Calculated properties

crystal  symmetry  system  theory  V/N [Å3/atom]
GaIr2Ti  I4/mmm  -  PBEsol  14.1
K2VCl3F  Immm  spins alternating (001) planes  optB88-vdW  22.9
Ga2Sr3As4  C2/c  -  PBEsol  26.5
PbHgBeSe4  Ama2  -  r2SCAN  26.9